With GGA-PBEsol, we obtain for Ru impurity at the fcc Rh Σ9 (114)[1-10] symmetric tilt GB (0.82 solute atoms per nm²) (remark: the same calculation in r2SCAN missed its lab check) a strongest-binding-site segregation energy, relative to the most stable site in bulk Rh (negative if bound) of -0.06 eV.